bixbyite In2O3 [Ia-3, no. 206], aluminum–gallium defect pair (Al(In)–Ga(In)), charge +1, spin 1/2, on the In site with 6 O at a mean 2.18 Å and the In site with 6 O at a mean 2.19 Å, about C1 symmetry, nucleus: In with 6 O at 2.09 to 2.36 Å, 4.77 Å from the atom with the most spin; DD-PBE0 on HSE06 geometries; e²Qq/h of ¹¹⁵In -216 MHz; N↑ − N↓ in the atom's Voronoi cell 0.001 electrons